Task: estimate the r2SCAN meta-GGA result for Y2Nb3Ge4 in P21/c.
Answer: heat of formation -0.81 eV per atom

Task: estimate the r²SCAN+rVV10 shifted to the HSE06 gap result for monoclinic C<sub>15</sub>H<sub>12</sub>S<sub>8</sub> in P2<sub>1</sub>/c, monoclinic.
Answer: static index of refraction (electronic only) 2.00, high-frequency relative permittivity 4.01, refractive index at a wavelength of 589 nm 2.10, birefringence Δn at long wavelengths 0.322, birefringence at 589 nm 0.371 and E<sub>onset</sub> (direct absorption, α = 1/μm) 2.66 eV

Q: What does HSE06 hybrid DFT give for monoclinic SrBi<sub>2</sub>IrO<sub>6</sub> in P2<sub>1</sub>/c, monoclinic?
A: The theoretical E<sub>g</sub> is 1.36 eV.

Task: estimate the HSE06 hybrid DFT result for C12H15ClN2O2S in P-1.
Answer: theoretical minimum vertical gap between the valence and conduction bands 4.77 eV and theoretical SOC-corrected band gap 4.70 eV

Q: What does r2SCAN meta-GGA give for monoclinic Mn<sub>2</sub>Pt<sub>4</sub>Zn<sub>3</sub> in C2/m, monoclinic?
A: The Bader volume averaged over Mn sites is 10.2 Å3, the Bader volume averaged over Pt sites is 19.0 Å3 and the Bader volume averaged over Zn sites is 11.2 Å3.

Task: estimate the r2SCAN meta-GGA result for monoclinic Fe<sub>3</sub>PdAl<sub>4</sub> in P2/m, monoclinic.
Answer: plasma frequency ω<sub>p</sub> 2.29 eV, rms electron group velocity at E<sub>F</sub> 2.68 ×10⁵ m/s, ρ·λ 27.5 ×10⁻¹⁶ Ω m², lowest plasma frequency ω<sub>p</sub> 2.01 eV, highest plasma frequency ω<sub>p</sub> in any direction 2.52 eV and resistivity–mean free path product along the best axis 24.0 ×10⁻¹⁶ Ω m²

Q: What does r2SCAN meta-GGA give for orthorhombic CuInSb<sub>2</sub>S<sub>5</sub> in Cmc2<sub>1</sub>, orthorhombic?
A: The hole eff. mass (a direction) is 0.52 mₑ and the hole effective mass along [001] is 1.4 mₑ.

Task: estimate the r2SCAN meta-GGA result for TaAu3Zn2 in P4/mmm.
Answer: interband part of Im ε(ω) at a photon energy of 3 eV 15 and interband part of Im ε(ω) at a photon energy of 5 eV 5.5

Q: What does r2SCAN meta-GGA give for hexagonal Y<sub>3</sub>Ag<sub>5</sub> in P-62m, hexagonal?
A: The average Bader charge of Y is 1.69 e and the average Bader charge of Ag is -1.01 e.

Q: What does HSE06 hybrid DFT give for Mo4(P4O13)(PO4)(P2O7) in P-1?
A: The theoretical E<sub>g</sub> is 1.19 eV.

Task: estimate the r²SCAN+rVV10 result for monoclinic C<sub>12</sub>H<sub>2</sub>Cl<sub>2</sub>N<sub>8</sub>O<sub>14</sub> in P2<sub>1</sub>/c, monoclinic.
Answer: minimum H–O interatomic distance 1.00 Å, minimum O–N interatomic distance 1.21 Å, closest N–N contact distance 1.28 Å, minimum C–O interatomic distance 1.31 Å, minimum C–N interatomic distance 1.37 Å and closest C–C contact distance 1.38 Å

Q: What does r²SCAN+rVV10 give for orthorhombic Ba<sub>3</sub>ZrP<sub>3</sub> in Cmce, orthorhombic?
A: The minimum Zr–P interatomic distance is 2.54 Å and the minimum Ba–P interatomic distance is 3.20 Å.

Q: What does r2SCAN meta-GGA give for Np2Ir3Zn in R-3m?
A: The density of electronic states at ε<sub>F</sub> is 0.78 per eV per atom.

Task: estimate the r²SCAN+rVV10 result for hexagonal Tl<sub>5</sub>Mg<sub>3</sub>Br<sub>12</sub> in P-62m, hexagonal.
Answer: density of states at the Fermi energy including spin-orbit interaction 0.33 per eV per atom

Task: estimate the r2SCAN meta-GGA result for LaMnZr2N4 in Cmcm.
Answer: 5d-projected electron count per La site in the occupied bands 1.5, normalized first moment of the occupied La 5d projected density of states about E<sub>F</sub> -4.14 eV, 4f-projected electron count per La site in the occupied bands 0.3, normalized first moment of the occupied La 4f projected density of states about E<sub>F</sub> -2.80 eV, 3d-projected electron count per Mn site in the occupied bands 5.3 and normalized first moment of the occupied Mn 3d projected density of states about E<sub>F</sub> -3.43 eV

Q: What does r2SCAN meta-GGA give for Ni3Ir in Pmm2?
A: The total magnetic moment per atom is 0.71 Bohr magnetons per atom.

Task: estimate the r2SCAN meta-GGA result for orthorhombic TiPdGe in Pnma, orthorhombic.
Answer: interband part of Im ε(ω) at a photon energy of 3 eV 12 and interband part of Im ε(ω) at a photon energy of 5 eV 8.8

Task: estimate the r2SCAN meta-GGA result for tetragonal YbMnSb<sub>2</sub> in P4/nmm, tetragonal.
Answer: reflectivity for light of wavelength 450 nm 40 %, reflectivity for light of wavelength 550 nm 37 %, reflectivity for light of wavelength 633 nm 46 % and reflectivity for light of wavelength 650 nm 46 %

Task: estimate the r²SCAN+rVV10 result for NaAcI4 in C2/m.
Answer: volume per atom 44.2 Å³/atom

Q: What does HSE06 hybrid DFT give for trigonal CsPm(SeO<sub>4</sub>)<sub>2</sub> in P-3, trigonal (remark: 4f levels left out)?
A: The theoretical E<sub>g</sub> is 6.20 eV.

Task: estimate the r2SCAN meta-GGA result for Mg4CuZn in I422.
Answer: incompressibility 56 GPa

Q: What does r²SCAN+rVV10 give for monoclinic K<sub>2</sub>UPu<sub>2</sub>Se<sub>6</sub> in C2/m, monoclinic?
A: The U-projected spin moment magnitude from a calculation with spin-orbit coupling is 1.89 μ_B, the Pu-projected spin moment magnitude from a calculation with spin-orbit coupling is 4.62 μ_B and the net μ<sub>spin</sub> (SOC) is 11.58 μB per formula unit.

Task: estimate the r²SCAN+rVV10 result for orthorhombic DySI in Pmmn, orthorhombic.
Answer: I quadrupolar coupling magnitude 183 MHz and highest pure quadrupole resonance frequency of iodine 54.4 MHz

Task: estimate the r2SCAN meta-GGA result for orthorhombic CaNiGa in Pnma, orthorhombic.
Answer: volume-normalised absorption cross-section of a small spherical particle in water over 400–700 nm 23 μm²/μm³ and volume-normalised absorption cross-section of a small spherical particle in water over 700–1350 nm 5.6 μm²/μm³

Q: What does GW (G0W0 from r²SCAN) give for tetragonal Ba<sub>4</sub>Hf<sub>3</sub>O<sub>10</sub> in I4/mmm, tetragonal?
A: The theoretical E<sub>g</sub> is 5.74 eV.

Q: What does r2SCAN meta-GGA give for orthorhombic ordered Rb<sub>0.25</sub>Na<sub>0.5</sub>Li<sub>0.25</sub>F in Cmcm, orthorhombic?
A: The theoretical E<sub>g</sub> is 7.18 eV.

Task: estimate the r2SCAN meta-GGA result for YAgAuZn in F-43m.
Answer: reflectance dip wavelength 420 nm and reflectivity at the dip 33 %

Task: estimate the r2SCAN meta-GGA result for orthorhombic La<sub>2</sub>Co<sub>2</sub>SiC in Immm, orthorhombic.
Answer: Bader volume averaged over La sites 22.5 Å3, Bader volume averaged over Co sites 15.5 Å3, Bader volume averaged over Si sites 21.5 Å3 and Bader volume averaged over C sites 12.7 Å3

Q: What does r2SCAN meta-GGA give for orthorhombic SrZnIn<sub>4</sub> in Cmcm, orthorhombic?
A: The density of electronic states at ε<sub>F</sub> is 0.33 per eV per atom.

Task: estimate the r²SCAN+rVV10 result for monoclinic C<sub>13</sub>H<sub>22</sub>O<sub>2</sub> in Cc, monoclinic.
Answer: heat of formation -0.19 eV per atom

Task: estimate the r2SCAN meta-GGA result for orthorhombic ScZrAu in Cmcm, orthorhombic.
Answer: theoretical E<sub>g</sub> 0.00 eV

Task: estimate the r2SCAN meta-GGA result for TiVMn in Amm2.
Answer: 3d-projected electron count per Ti site in the occupied bands 2.9, normalized first moment of the occupied Ti 3d projected density of states about E<sub>F</sub> -1.39 eV, 3d-projected electron count per V site in the occupied bands 4.0, normalized first moment of the occupied V 3d projected density of states about E<sub>F</sub> -1.56 eV, 3d-projected electron count per Mn site in the occupied bands 5.9 and normalized first moment of the occupied Mn 3d projected density of states about E<sub>F</sub> -2.09 eV